Simulation summary

According to PET-MAD-S 1.6 (machine-learned potential), B2 CsBr has an atomic volume of 40.4 Å^3/atom.
According to PET-OMat-S+D3(BJ) (machine-learned potential), HfSiC2 (space group R3m, no. 160) (under 6 GPa) has an atomic volume of 12.6 Å^3/atom.
At the PBE level, Mg2CdPAs (space group P3m1) (+1.2% biaxial strain in the (0001) plane) shows an atomic volume of 21.6 Å^3/atom.
At the GFN1-xTB (tight binding) level, ordered Al0.5Ga0.5As (space group Pmc21, no. 26) shows an atomic volume of 22.8 Å^3/atom.